{"formula": "gas-phase reaction BiH3 + H2O → BiH2(OH) + H2", "xc": "transition-state theory on r²SCAN-D4//PBE0-D3(BJ)", "remark": "not checked against measurements; the barrier from the reactants' complex may be much higher", "log10 of the rate per molecule in s⁻¹ at a co-reactant partial pressure of 100 Pa and 200 °C": -11.6, "log10 of the rate per molecule in s⁻¹ at a co-reactant partial pressure of 100 Pa and 300 °C": -9.0, "log10 of the rate per molecule in s⁻¹ at a co-reactant partial pressure of 100 Pa and 400 °C": -7.1}
{"formula": "intermediate species in the vapor-phase ligand exchange of HfF4 with AlH(CH3)2 producing HfHF3 and Al(CH3)2F", "case": "singlet, with both the old and the new bonds", "xc": "ωB97X-D3(BJ)", "length of the Hf–F bond that is cleaved in the reaction [Å]": 2.12, "Hf-F MBO (bond broken on reaction)": 0.45, "length of the Al–H bond that is cleaved in the reaction [Å]": 1.74, "Al-H MBO (bond broken on reaction)": 0.41, "hafnium–hydrogen distance for the bond that the reaction forms [Å]": 1.99, "hafnium-hydrogen bond order from Mayer analysis for the bond that the reaction forms": 0.54}
{"formula": "rhombohedral GeTe", "case": "gold interstitial (Au_i)", "xc": "r²SCAN+rVV10 with HSE06 band edges + a hydrogenic model with r²SCAN's band mass", "remark": "a lower state may be missing; spin-orbit coupling matters here, and is left out; less sure for a partly filled d or f shell; this method missed its lab check", "(+/0) thermodynamic transition level above the valence band edge [eV]": 0.72, "(+/0) thermodynamic transition level below the conduction band edge [eV]": 0.00}
{"formula": "wz-GaN with a cation-site Y concentration of 16.7%", "case": "(0001) film at +1% biaxial strain, one quasi-random Ga40Y8N48 cell, single domain", "xc": "DFT-r2SCAN", "remark": "not checked against measurements", "e33 [C/m2]": 1.50, "e31 [C/m2]": -0.48, "e15 [C/m2]": -0.26, "effective e31 of a clamped film [C/m2]": -1.08}
{"formula": "hydrogenated amorphous silicon carbonitride (SiCN:H) with 39% H (modelled as Si36N22C28H54)", "case": "reaction Si-C + HCl → Si-Cl + H-C of one molecule with one Si-C bond, at one 1.87 Å bond picked as typical, with the attacked Si bonded to 1 N and 3 C, and the leaving C to 2 H and 2 Si at angles of 105°, 113° and 117° to the bond", "xc": "PBE0-D3(BJ) on r²SCAN+rVV10 geometries", "remark": "barely checked against measurements; the glass is a bond-switching model; probably about 0.2 eV too low, to judge by coupled cluster on molecules; the highest of 2 saddles", "ETS (vs. free gas + empty glass) [eV]": 1.78, "ETS − E(lowest state of the molecule beside the bond) [eV]": 2.15}
{"formula": "bare amorphous InGaZnO4", "case": "F atom (bonded to Ga of the surface; F-surface Ga 1.74 Å) of reacted XeF2 (split into Xe (on Zn) and 2 × F (on Ga)), coverage 0.86 per nm²", "xc": "r²SCAN ΔSCF on r²SCAN+rVV10 geometries", "remark": "its lab check passed, but had no case like this; one small patch, and a learned potential made the glass; other products may be lower", "binding energy Eb of the fluorine 1s level with respect to the vacuum level of the surface without adsorbates (calibrated to one measured line) [eV]": 690.21}
{"formula": "surface reaction SiHF3_ads → SiF3_ads + H_ads on single-crystal Mo(111)", "xc": "harmonic transition-state theory on optB88-vdW//rev-vdW-DF2", "remark": "the same calculation in rev-vdW-DF2 missed its lab check on barriers; it probably has a faster way to split; no saddle was found on the path", "log10 of the forward rate coefficient in s⁻¹ at 200 °C": 12.3, "log10 of the forward rate coefficient in s⁻¹ at 300 °C": 12.5, "log10 of the forward rate coefficient in s⁻¹ at 400 °C": 12.7, "log10 kb (s⁻¹ per site, unit coverages) at 300 °C": -1.8, "log10 of the reactive sticking probability at 300 °C": -0.2}
{"formula": "yttrium aluminum garnet (Y3Al5O12)", "case": "oxygen-site arsenic (AsO)", "xc": "DFT-r2SCAN", "shortest As–O separation, defect charge +1 [Å]": 1.96, "off-center displacement of As (charge state +1) [Å]": 0.64, "shortest As–Al separation, defect charge 0 [Å]": 2.21, "off-center displacement of As (charge state 0) [Å]": 0.41, "shortest As–Al separation, defect charge -1 [Å]": 2.17, "off-center displacement of As (charge state -1) [Å]": 0.42}
{"formula": "alpha-quartz SiO2", "sg": "P3221", "case": "Be on Si's site", "xc": "DD-RSH-CAM", "ZPL energy for electron capture by the -1 charge state [eV]": 5.17, "lattice relaxation energy for electron capture by the -1 charge state [eV]": 1.83, "average phonon energy for electron capture in charge state -1 [meV]": 98, "Huang–Rhys factor S (lower bound, electron capture, q = -1)": 18.7, "classical energy barrier to non-radiative electron capture by the defect in charge state -1 [eV]": 1.52, "peak emission energy Eem for electron capture at charge -1 (if radiative) [eV]": 3.33}
{"formula": "gas-phase reaction SnMe3I → SnMe2I + Me", "xc": "a collision-limit estimate on CCSD(T)//PBE0-D3(BJ)", "remark": "not checked against measurements", "upper-limit estimate of log10(k∞ / s⁻¹) at T = 200 °C": -12.9, "upper-limit estimate of log10(k∞ / s⁻¹) at T = 300 °C": -7.4, "upper-limit estimate of log10(k∞ / s⁻¹) at T = 400 °C": -3.5}
{"formula": "gaseous AlCl2(NEtMe)", "case": "name: dichloro(ethylmethylamido)aluminium", "xc": "CCSD(T)//ωB97X-D3(BJ)", "remark": "not checked against measurements", "first adiabatic ionization energy [eV]": 8.41, "adiabatic electron affinity EA_ad [eV]": 0.69, "vertical detachment energy of the anion [eV]": 1.80}
{"formula": "wz-GaN with a cation-site Sc concentration of 41.7%", "case": "(0001) film at +3% biaxial strain, one quasi-random Ga28Sc20N48 cell", "xc": "DFT (LDA)", "remark": "the same calculation in r2SCAN+rVV10 missed its lab check", "electronic dielectric constant in the basal plane": 6.46, "optical dielectric constant along the c-axis": 6.73}
{"formula": "clean, distorted cubic TaN(100) surface", "case": "surface Ta atom (bonded to 5 N, and to N of the adsorbate; 0.6 Å below the adsorbate-free surface's top heavy atom) beside reacted N2O (split into N2 (on Ta) and O (on Ta)), coverage 0.65 per nm²", "xc": "r²SCAN+rVV10", "remark": "the thin slab distorts; the surface is metastable, as it has a lower form; other products may be lower", "shortest Ta–N bond [Å]": 2.22, "d_max(Ta–N) [Å]": 2.29, "length of the Ta-N bond to the adsorbed species [Å]": 2.12}
{"formula": "thermally activated atomic layer deposition of CoSi on (100)-oriented, Co/Si-terminated CoSi via alternating pulses of Co(acac)2 (first) and SiH3CH3 (second)", "case": "doses: 10 Pa for 2 s then 100 Pa for 10 s, with 5 s purges, acac: acetylacetonate", "xc": "a mean-field microkinetic model on rev-vdW-DF2 (worse than guessing on published processes)", "remark": "this model missed its lab check; growth from the precursor alone may be false; the model has no sink for the precursor's carbon, so any that stays limits growth; no growth of CoSi, with solid SiO2 favoured; that may be false, as this functional puts deposition too far uphill", "net growth per cycle (GPC) of Co at 200 °C [atoms/nm²]": 0.00, "net growth per cycle (GPC) of Si at 200 °C [atoms/nm²]": 0.00}
{"formula": "AlF2/Al3Ti(110) (Al-terminated)", "xc": "RPBE//rev-vdW-DF2", "remark": "the same calculation in rev-vdW-DF2 missed its lab check", "formation energy w.r.t. Al(s) + HF(g) + H2(g) [eV]": -3.35}
{"formula": "pyrrole adsorbed on amorphous HfO2 with 6.7 OH per nm²", "case": "coverage 0.84 per nm², intact", "xc": "r²SCAN+rVV10", "remark": "one small patch, and a learned potential made the glass", "E_def(surface) [eV]": 0.15, "adsorbate deformation energy [eV]": 0.03, "E_int between the deformed adsorbate and surface [eV]": -1.06, "adsorption energy contribution from nonlocal vdW correlation [eV]": -0.44}